Computed values

[OFR2] CaGa2SiP3N (Cm, #8) (remark: doubtful: the cell and its end members may not have kept one structure): mixing enthalpy with respect to I-42m CaGa2SiN4 and I-42m CaGa2SiP4 = 20.13 meV/atom